Computed values

formula, symmetry, functional, remark, result
Ru2Zr8N5, "P4/mmm, tetragonal", DFT (r2SCAN), -, ΔE vs. competing phases 18 meV per atom; N(E_F) 0.23 per eV per atom
Zr5CsN6, "P63/mmc, hexagonal", r2SCAN+rVV10, -, modulus of elasticity in shear 99 GPa; E 251 GPa
Ga2MgGeP4, "I-4, tetragonal", r2SCAN+rVV10, -, calculated bandgap energy 1.19 eV
HfBa3O5, "P4/mmm, tetragonal", G0W0@r2SCAN (with r2SCAN's spin-orbit coupling added), -, calculated smallest direct gap from G0W0 with spin-orbit coupling 4.52 eV; lowest direct bandgap relative to the fundamental bandgap (one-shot GW with spin-orbit interaction) 0.02 eV
TlCu2Tb, "Fm-3m, cubic", DFT (PBEsol), -, bulk modulus B_0 96 GPa
YTaN2, P63/mmc, DFT (r2SCAN), -, mass per unit volume 10.26 g/cm^3; ΔE vs. competing phases 24 meV per atom; cohesive energy (E_coh) 7.05 eV atom⁻¹; N(E_F) 0.02 per eV per atom
Si9O2N6, P21, DFT (r2SCAN), -, mass per unit volume 2.70 g/cm^3; ΔE vs. competing phases 66 meV per atom; cohesive energy (E_coh) 5.76 eV atom⁻¹
AlYBr6, "C2/c, monoclinic", DFT (r2SCAN), -, mass per unit volume 3.04 g/cm^3; ΔE vs. competing phases 6 meV per atom; cohesive energy (E_coh) 3.66 eV atom⁻¹
Mg4As2Te, I-4m2, DFT (r2SCAN), -, net magnetization 0.00 Bohr magnetons per atom
B20 RhSi, P213, DFT (r2SCAN), -, bulk modulus B_0 246 GPa
LiAsTeO6, "R3, rhombohedral", DFT (r2SCAN), -, modulus of elasticity in shear 130 GPa; E 303 GPa
La17GdO24ICl5, P1, DFT (r2SCAN), the magnetic order is undecided, maximum local magnetic moment 6.90 μ_B; volume magnetization μ_0M 0.08 T; energy of the lowest non-ferromagnetic order relative to the ferromagnetic state 0.0 meV per magnetic atom